DFT results

AlCo2Ge [Fm-3m, no. 225] by DFT-HSE06 → density of states within about 0.4 eV of the Fermi level 0.228 states/eV per atom, spin polarisation near the Fermi level 5.29 %, largest spin moment on one atom 1.008 μB
S6Se2Sn3Ta, Va(Sn)^× defect (next to 6 S) in a sheet, 36-atom cell by HSEsol (remark: doubtful) → work function 6.6 eV
TiSiO4 [F-43m], Ga substituting for Si, 1 in 4 by DFT-r2SCAN → net spin moment of the cell 1 μB, largest spin moment on one atom 0.078 μB
CoGe4Pt2 [C2/m, no. 12] by SevenNet-l3i5 (machine-learned potential) → shear modulus (Hill average) 32.21 GPa, Young's modulus (Hill average) 89.09 GPa, Poisson's ratio (Hill average) 0.383, longitudinal speed of sound in a polycrystal 3.970 km/s, transverse speed of sound in a polycrystal 1.729 km/s, elastic Debye temperature 229.4 K
Mg5Pd6Sn [P2/m], (001) surface, 13.2 Å film by DFT-HSE06 → theoretical band gap 0.0 eV
Ni2RuY3(1 1 0) [P4/mmm, no. 123], 9.4 Å film by DFT-PBEsol → work function 3.4 eV
CoNi2Pd2 [I4/mmm, no. 139], H(i)^× defect, 25-atom cell by DFT-r2SCAN → largest shift of a host atom 0.070 Å
BaIr2Sn2, (010) film, about 12 Å thick (on the ordered crystal's own axes), with Pb for the outermost Sn by DFT (LDA) → work function 4.0 eV
HgSeTe2Zn2 [P3m1, no. 156], Va(Hg)^× defect (next to 4 Te), 36-atom cell by optPBE-vdW → theoretical gap between filled and empty levels 0.000 eV
ordered Mg0.25Cd0.75Te [Pm, no. 6], Va(Cd)^× defect (site 3 of 3), 32-atom cell by TASK (remark: doubtful: the moment doesn't fit the electron count, so bands are partly filled on this k-mesh) → theoretical widest gap near the Fermi level 2.369 eV, theoretical gap between filled and empty levels 0.000 eV
Cu2MgSe4Sn [Pmn21, no. 31] by DFT-PBEsol → formation energy -0.5 eV/atom
Ag7Cu2 [C2/m], neutral Ag vacancy (site 2 of 4), 36-atom cell, Cu-rich by DFT-HSE06 (remark: doubtful: it includes the strain energy of another functional's geometry) → formation energy 0.8 eV